DFT results

1. monoclinic HfO2 (P2_1/c, no. 14), indium on the hafnium site adjacent to a hydrogen interstitial defect (In_Hf–H_i), charge +1, spin 1/2, about C1 symmetry, nucleus: H with 1 O at 0.97 Å and 1 Hf at 2.40 Å, part of the defect, 2.88 Å from the atom with the most spin: DD-PBE0 on HSE06 geometries isotropic component of the ¹H hyperfine tensor -0.42 MHz, ¹H anisotropic hyperfine constant b (A∥ = a + 2b) 2.21 MHz, net spin within the atom's Voronoi cell -0.001 electrons
2. c-Si, substitutional silver impurity adjacent to a hydrogen interstitial defect (Ag_Si–H_i), charge 0, spin 1, about C3v symmetry, nucleus: H with 1 Si at 1.49 Å and 1 Ag at 1.96 Å, part of the defect, 3.16 Å from the atom with the most spin: HSE06 hybrid DFT (remark: not fully relaxed) isotropic component of the ¹H hyperfine tensor 0.13 MHz, ¹H anisotropic hyperfine constant b (A∥ = a + 2b) 0.58 MHz, net spin within the atom's Voronoi cell 0.042 electrons
3. bixbyite Y2O3, silicon on the yttrium site adjacent to a hydrogen interstitial defect (Si_Y–H_i), charge +1, spin 1/2, on the Y site with 6 O at a mean 2.28 Å, about C1 symmetry, nucleus: H with 1 O at 1.00 Å and 2 Y at 2.64 to 2.71 Å, part of the defect, 2.1 Å from the atom with the most spin: HSE06 hybrid DFT (remark: this charge is never the stable one) isotropic component of the ¹H hyperfine tensor -21.8 MHz, ¹H anisotropic hyperfine constant b (A∥ = a + 2b) 34.0 MHz, net spin within the atom's Voronoi cell 0.246 electrons, s-orbital spin population in the atom's PAW sphere -0.003 electrons, PAW-sphere p spin population of the atom 0.020 electrons
4. hexagonal La2O3, nitrogen on the oxygen site adjacent to a hydrogen interstitial defect (N_O–H_i), charge +1, spin 1/2, on the O site with 6 La at a mean 2.73 Å, about C1 symmetry, nucleus: H with 1 N at 1.03 Å and 3 La at 2.47 to 2.52 Å, part of the defect, 1.03 Å from the atom with the most spin: DD-PBE0 on HSE06 geometries (remark: this charge is never the stable one) isotropic component of the ¹H hyperfine tensor -46.7 MHz, ¹H anisotropic hyperfine constant b (A∥ = a + 2b) 25.7 MHz, net spin within the atom's Voronoi cell 0.059 electrons
5. wurtzite AlN, zirconium on the aluminum site adjacent to a hydrogen interstitial defect (Zr_Al–H_i), charge -1, spin 1/2, about Cs symmetry, nucleus: H with 2 Al at 1.77 to 1.78 Å and 1 Zr at 1.85 Å, part of the defect, 1.85 Å from the atom with the most spin: r²SCAN on HSE06 geometries isotropic component of the ¹H hyperfine tensor -15.5 MHz, ¹H anisotropic hyperfine constant b (A∥ = a + 2b) -5.51 MHz, net spin within the atom's Voronoi cell 0.066 electrons
6. hexagonal GeO2, hydrogen interstitial defect adjacent to a hydrogen interstitial defect (H_i–H_i), charge +1, spin 1/2, about C1 symmetry, nucleus: H with 1 O at 0.98 Å, part of the defect, 2.81 Å from the atom with the most spin: HSE06 hybrid DFT (remark: this charge is never the stable one) isotropic component of the ¹H hyperfine tensor 25.6 MHz, ¹H anisotropic hyperfine constant b (A∥ = a + 2b) 6.12 MHz, net spin within the atom's Voronoi cell 0.019 electrons, s-orbital spin population in the atom's PAW sphere 0.006 electrons, PAW-sphere p spin population of the atom 0.001 electrons
7. HfZrO4 (Pc, no. 7), tungsten on the hafnium site adjacent to a hydrogen interstitial defect (W_Hf–H_i), polar orthorhombic phase, Hf and Zr in alternate (001) planes, charge +1, spin 1, about C1 symmetry, nucleus: H with 1 O at 0.97 Å, 1 W at 2.41 Å and 1 Zr at 2.41 Å, part of the defect, 2.41 Å from the atom with the most spin: DD-PBE0 on HSE06 geometries isotropic component of the ¹H hyperfine tensor 5.69 MHz, ¹H anisotropic hyperfine constant b (A∥ = a + 2b) 4.60 MHz, net spin within the atom's Voronoi cell 0.017 electrons
8. monoclinic ZrO2 (P2_1/c, no. 14), niobium on the zirconium site adjacent to a hydrogen interstitial defect (Nb_Zr–H_i), charge +1, spin 1/2, about C1 symmetry, nucleus: H with 1 O at 0.98 Å and 1 Nb at 2.34 Å, part of the defect, 2.34 Å from the atom with the most spin: HSE06 hybrid DFT isotropic component of the ¹H hyperfine tensor 16.1 MHz, ¹H anisotropic hyperfine constant b (A∥ = a + 2b) 5.40 MHz, net spin within the atom's Voronoi cell 0.017 electrons, s-orbital spin population in the atom's PAW sphere 0.004 electrons